Simulation summary

CaLa2Ni3Pt6 [R-3m]
functional: r2SCAN
elastic tensor component C11: 244 GPa
elastic tensor component C12: 120 GPa
elastic tensor component C13: 103 GPa
elastic tensor component C33: 243 GPa
elastic tensor component C44: 50.3 GPa
elastic tensor component C14: 9.3 GPa

Ta8Nb3W2 [P-1]
functional: r2SCAN
elastic tensor component C45: -6.2 GPa
elastic tensor component C46: -4.1 GPa
elastic tensor component C56: -0.9 GPa

LaY2RhAl3Si2 [Amm2]
functional: r2SCAN
elastic tensor component C11: 188 GPa
elastic tensor component C12: 62.4 GPa
elastic tensor component C13: 69.6 GPa
elastic tensor component C22: 168 GPa
elastic tensor component C23: 45.4 GPa
elastic tensor component C33: 154 GPa

Y2NiRh2Si3 [Amm2]
functional: r2SCAN
elastic tensor component C44: 76.3 GPa
elastic tensor component C55: 73.7 GPa
elastic tensor component C66: 108 GPa

V2NiPd3 [Pmm2]
functional: r2SCAN
elastic tensor component C44: 117 GPa
elastic tensor component C55: 45.0 GPa
elastic tensor component C66: 116 GPa

La4RhPtTe2 [P2/m]
functional: r²SCAN+rVV10
elastic tensor component C11: 98.0 GPa
elastic tensor component C12: 41.8 GPa
elastic tensor component C13: 49.4 GPa
elastic tensor component C22: 98.0 GPa
elastic tensor component C23: 49.4 GPa
elastic tensor component C33: 108 GPa

WFe2 [P63/mmc]
functional: r2SCAN
elastic tensor component C11: 400 GPa
elastic tensor component C12: 150 GPa
elastic tensor component C13: 137 GPa
elastic tensor component C33: 408 GPa
elastic tensor component C44: 108 GPa

K4P2S6·4H2O [P21/c]
functional: r2SCAN
elastic tensor component C44: 11.1 GPa
elastic tensor component C55: 11.8 GPa
elastic tensor component C66: 9.5 GPa
elastic tensor component C15: -2.0 GPa
elastic tensor component C25: 4.1 GPa
elastic tensor component C35: -0.4 GPa

Na2In2GeS6 [Cc]
functional: r²SCAN+rVV10
elastic tensor component C46: 0.3 GPa

Ag5Se2S [Imm2]
functional: r2SCAN
elastic tensor component C11: 77.7 GPa
elastic tensor component C12: 40.0 GPa
elastic tensor component C13: 53.6 GPa
elastic tensor component C22: 52.9 GPa
elastic tensor component C23: 35.3 GPa
elastic tensor component C33: 58.7 GPa

Ca6MgAg2 [Immm]
functional: r2SCAN
elastic tensor component C44: 10.4 GPa
elastic tensor component C55: 11.3 GPa
elastic tensor component C66: 13.5 GPa

Rb4Mn3Cl10 [I4/mmm]
functional: r²SCAN+U+rVV10
elastic tensor component C11: 58.6 GPa
elastic tensor component C12: 16.5 GPa
elastic tensor component C13: 18.0 GPa
elastic tensor component C33: 56.0 GPa
elastic tensor component C44: 9.4 GPa
elastic tensor component C66: 16.4 GPa

Ca2PtGe [P21/m]
functional: r2SCAN
elastic tensor component C44: 13.0 GPa
elastic tensor component C55: 24.0 GPa
elastic tensor component C66: 18.1 GPa
elastic tensor component C15: -1.8 GPa
elastic tensor component C25: -14.8 GPa
elastic tensor component C35: -6.8 GPa

CaBi2RhO6 [P21/c]
functional: r2SCAN
elastic tensor component C44: 40.8 GPa
elastic tensor component C55: 56.4 GPa
elastic tensor component C66: 45.9 GPa
elastic tensor component C15: -15.5 GPa
elastic tensor component C25: -9.5 GPa
elastic tensor component C35: -17.6 GPa

Zn3MnS4 [P3m1]
functional: r2SCAN
elastic tensor component C11: 113 GPa
elastic tensor component C12: 53.8 GPa
elastic tensor component C13: 46.4 GPa
elastic tensor component C33: 139 GPa
elastic tensor component C44: 24.2 GPa
elastic tensor component C14: -0.3 GPa

BaIr2Si9 [C2/c]
functional: r2SCAN
elastic tensor component C11: 251 GPa
elastic tensor component C12: 68.8 GPa
elastic tensor component C13: 77.5 GPa
elastic tensor component C22: 238 GPa
elastic tensor component C23: 65.9 GPa
elastic tensor component C33: 267 GPa

SrNiPtAl5 [Imm2]
functional: r2SCAN
elastic tensor component C44: 47.9 GPa
elastic tensor component C55: 54.4 GPa
elastic tensor component C66: 75.7 GPa

Mn2Pt4Cu3 [C2/m]
functional: r2SCAN
elastic tensor component C46: 4.3 GPa

Nd3B2N4 [Immm]
functional: r2SCAN
elastic tensor component C11: 256 GPa
elastic tensor component C12: 67.5 GPa
elastic tensor component C13: 85.5 GPa
elastic tensor component C22: 359 GPa
elastic tensor component C23: 84.9 GPa
elastic tensor component C33: 344 GPa

Ni3PtGa3Al [R3]
functional: r2SCAN
elastic tensor component C15: 0.3 GPa

Y4Ag3In [R-3m]
functional: r2SCAN
elastic tensor component C11: 108 GPa
elastic tensor component C12: 55.2 GPa
elastic tensor component C13: 44.9 GPa
elastic tensor component C33: 116 GPa
elastic tensor component C44: 24.8 GPa
elastic tensor component C14: -9.7 GPa

Ti4Mn3Ru [P4/mmm]
functional: r2SCAN
elastic tensor component C11: 245 GPa
elastic tensor component C12: 43.5 GPa
elastic tensor component C13: 62.1 GPa
elastic tensor component C33: 246 GPa
elastic tensor component C44: 60.7 GPa
elastic tensor component C66: 66.6 GPa

EuY2Se4 [Pnma]
functional: r²SCAN+rVV10
elastic tensor component C11: 72.9 GPa
elastic tensor component C12: 32.3 GPa
elastic tensor component C13: 34.5 GPa
elastic tensor component C22: 112 GPa
elastic tensor component C23: 40.3 GPa
elastic tensor component C33: 107 GPa

La8ZnGa2 [C2/m]
functional: r2SCAN
elastic tensor component C11: 51.4 GPa
elastic tensor component C12: 16.8 GPa
elastic tensor component C13: 28.3 GPa
elastic tensor component C22: 56.4 GPa
elastic tensor component C23: 36.7 GPa
elastic tensor component C33: 47.8 GPa